First-principles data

PdSiGe<sub>2</sub>P<sub>2</sub> (space group P1, no. 1)
functional: HSE
PdSi<sub>3</sub>P<sub>2</sub>–PdGe<sub>3</sub>P<sub>2</sub> mixing energy (P1 endmembers as reference): 12.92 meV atom⁻¹